Calculated properties

Compound, Case, Method, Remark, Out-of-plane polar cation-anion offset in cation plane 1 [Å], Out-of-plane polar cation-anion offset in cation plane 2 [Å], Out-of-plane polar cation-anion offset in cation plane 3 [Å], Out-of-plane polar cation-anion offset in cation plane 4 [Å], Out-of-plane polar cation-anion offset in cation plane 5 [Å], Out-of-plane polar cation-anion offset in cation plane 6 [Å]
a shorted capacitor of wurtzite AlN (0001) between Ti-ended TiN(111) electrodes, "8 cation planes thick, rock-salt TiN strained to fit the film, abrupt single-domain model, with 1/3 N removed for each outermost cation at its top interface, polarized toward the top interface, planes counted from the interface that the polarization points away from", r²SCAN+rVV10, not checked against measurements, 0.58, 0.58, 0.59, 0.59, 0.59, 0.59
parallel-plate capacitor of wurtzite-type Al₀.₆₇Sc₀.₃₃N(0001) with both Mo(110) plates grounded, "8 cation planes thick, ordered alloy with zigzag chains of the rarer cation, bcc Mo strained to fit the film, single domain, with Ti in place of the metal of the electrode's first plane at its top interface, polarized toward the top interface, planes counted from the interface that the polarization points away from", r²SCAN+rVV10, not checked against measurements; an interface reacted, 0.53, 0.49, 0.50, 0.50, 0.50, 0.51
"CoAl(001)/PbTiO₃(001)/CoAl(001) capacitor (P4mm film, Co-terminated electrodes) under short-circuit boundary conditions", "16 cation planes thick, ending in TiO2 below and PbO above, CsCl-type CoAl strained to fit the film, abrupt single-domain model, polarized away from the top interface, planes counted from the interface that the polarization points away from", r²SCAN+rVV10, not checked against measurements, 0.43, 0.23, 0.40, 0.28, 0.38, 0.29
a shorted capacitor of tetragonal (P4mm) KNbO3 (001) between LaO-ended LaNiO3(001) electrodes, "17 cation planes thick, ending in NbO2, cubic perovskite LaNiO3 strained to fit the film, started as one domain, polarity named as it started, planes counted from the interface that the polarization points away from", r²SCAN+rVV10, "not checked against measurements; the film split into two opposed domains, so its polarization and field are only means", 0.19, 0.10, 0.14, 0.08, 0.13, 0.07